Simulation summary

Crystal  Case  Functional  Remark  per-molecule reaction energy ΔEr (from the uncoated surface and gaseous reactant, ΔEr < 0 favorable) [eV]
uncoated W2N(001) in the tetragonal β-Mo2N structure type  ordered monolayer of the phosphonic acid C4H11O3P (R-PO(OH)2 → RPO3H* + ½ H2, R = butyl), molecular coverage 3.64 nm⁻², 2 per periodic cell  r2SCAN+rVV10 on rev-vdW-DF2 geometries  not checked against measurements; the uncoated surface has a lower, rebuilt form  -4.11